Simulation summary

Task: estimate the r²SCAN result for a defect pair of the O self-interstitial and a substitutional Zr impurity at the Si site in α-quartz SiO$_{2}$ (charge 0).
Answer: 3-atom average of the O net atomic charge (Bader) at 3.0 Å from the defect center -1.61 e, Bader partial charge q on one oxygen atom lying 3.5 Å from the defect center -1.61 e, Bader partial charge q on one silicon atom lying 3.6 Å from the defect center 3.23 e, Bader partial charge q on one oxygen atom lying 3.7 Å from the defect center -1.61 e, Bader partial charge q on one silicon atom lying 3.9 Å from the defect center 3.23 e and Bader partial charge q on one oxygen atom lying 4.2 Å from the defect center -1.61 e

Q: What does r2SCAN on r2SCAN+rVV10 geometries give for a surface O atom (bonded to 2 Hf, and to C of the adsorbate; 0.2 Å above the adsorbate-free surface's top heavy atom) beside intact adsorbed acetylacetone (enol) on clean m-HfO$_{2}$(001) (coverage 0.95 per nm²) (remark: the surface is metastable, as it has a lower form; at best metastable, as a reacted form is lower; a bond of the surface opens)?
A: The O Bader charge (ground state) is -1.24 e and the final-state partial charge on O from Bader analysis, including the charge of the core hole is -0.74 e.

Task: estimate the r²SCAN result for a defect pair of a substitutional Si impurity at the In site and a substitutional N impurity at the O site in bixbyite In$_{2}$O$_{3}$ (space group Ia$\bar{3}$, cubic) (charge 0, on the In site with 6 O at 2.13 to 2.23 Å).
Answer: 3-atom average of the O net atomic charge (Bader) at 3.6 Å from the defect center -1.29 e, 2-atom average of the O net atomic charge (Bader) at 3.7 Å from the defect center -1.28 e, Bader partial charge q on one indium atom lying 3.8 Å from the defect center 1.91 e, Bader partial charge q on one indium atom lying 3.9 Å from the defect center 1.91 e, Bader partial charge q on one oxygen atom lying 4.2 Å from the defect center -1.27 e and Bader partial charge q on one oxygen atom lying 4.8 Å from the defect center -1.27 e

Q: What does r2SCAN on r2SCAN+rVV10 geometries give for an O atom (bonded to C) of intact adsorbed CO on bare Ru(0001) (coverage 0.99 per nm²)?
A: The O Bader charge (ground state) is -1.14 e, the final-state partial charge on O from Bader analysis, including the charge of the core hole is -0.72 e and the adsorbate Bader electron gain in the core-hole state (overstates charge transfer) is 0.91.